Computed values

Within rev-vdW-DF2, CCC(a) → C2(a) + C(a) on the ruthenium (10-15) surface (remark: not checked against measurements) is found to have a reaction energy at infinite separation of the adsorbed species of -0.92 eV.